First-principles data

We ran GGA-PBEsol on BaPdAu₂ [R-3m] and found that its C13 is 20.80 GPa, its C33 is 92.70 GPa, its C44 is 10.84 GPa, its Drude plasma energy ħω_p averaged over directions is 5.194 eV, its basal-plane Drude plasma energy ħω_p is 6.031 eV and its Drude ħω_p (c-axis component) is 2.862 eV. When Ca₂CdTe₃ [P-3m1] is calculated with LDA, the C13 is 35.95 GPa, the C33 is 76.05 GPa, the C44 is 30.35 GPa, the Poisson's ratio (Voigt–Reuss–Hill average) is 0.280, the polycrystalline longitudinal elastic wave velocity vl is 3.929 km/s and the transverse acoustic velocity vT in polycrystalline form is 2.172 km/s. We ran BEEF-vdW on BaCaOTe [P63mc] and found that its C13 is 26.45 GPa, its C33 is 53.61 GPa, its C44 is 20.36 GPa, its Poisson's ratio (Voigt–Reuss–Hill average) is 0.315, its polycrystalline longitudinal elastic wave velocity vl is 3.578 km/s and its transverse acoustic velocity vT in polycrystalline form is 1.861 km/s. When CdZn₄S₄Se [R3m] is calculated with GGA-PBEsol, the C13 is 44.12 GPa, the C33 is 136.8 GPa, the C44 is 22.99 GPa, the Poisson's ratio (Voigt–Reuss–Hill average) is 0.324, the polycrystalline longitudinal elastic wave velocity vl is 4.824 km/s and the transverse acoustic velocity vT in polycrystalline form is 2.463 km/s. When CsBaP [P4/nmm] is calculated with GGA-PBEsol, the C13 is 10.31 GPa, the C33 is 34.00 GPa, the C44 is 4.89 GPa, the Poisson's ratio (Voigt–Reuss–Hill average) is 0.323, the polycrystalline longitudinal elastic wave velocity vl is 2.728 km/s and the transverse acoustic velocity vT in polycrystalline form is 1.395 km/s. We ran GGA-PBEsol on ScInPbI₆ [P312] and found that its C13 is 10.67 GPa, its C33 is 15.81 GPa, its C44 is 6.78 GPa, its Poisson's ratio (Voigt–Reuss–Hill average) is 0.357, its polycrystalline longitudinal elastic wave velocity vl is 2.076 km/s and its transverse acoustic velocity vT in polycrystalline form is 0.980 km/s. We ran GGA-PBEsol on GaAl₄P₅ [R3m] and found that its C13 is 45.94 GPa, its C33 is 167.7 GPa, its C44 is 41.39 GPa, its Poisson's ratio (Voigt–Reuss–Hill average) is 0.270, its Vickers hardness HV from an empirical formula is 7.093 GPa and its polycrystalline longitudinal elastic wave velocity vl is 7.423 km/s. We ran r²SCAN on Hf₂MoRu [P4/mmm] and found that its C13 is 126.9 GPa, its C33 is 324.5 GPa, its C44 is 58.70 GPa, its Poisson's ratio (Voigt–Reuss–Hill average) is 0.341, its polycrystalline longitudinal elastic wave velocity vl is 4.579 km/s and its transverse acoustic velocity vT in polycrystalline form is 2.250 km/s.